Calculated properties

According to r2SCAN, an O atom (bonded to 1 In and 2 Ga; 2.27 Å from the defect) at an O vacancy holding one H (charge -1; as H on metal; the missing O was bonded to 3 In and 1 Ga; nearest metals Ga at 2.0 Å, Ga at 2.2 Å, In at 2.3 Å, In at 2.3 Å and In at 2.9 Å) in amorphous InGaZnO4 (remark: such values missed their lab check; a learned potential made the glass; metals trap two of the electrons, and in HSE06 such forms are almost never as stable as charge +1; includes a lasting rearrangement of the glass; the sign means little, as η is near 1) has an oxygen-17 quadrupolar coupling C_Q of 4.14 MHz and a quadrupolar asymmetry of 1.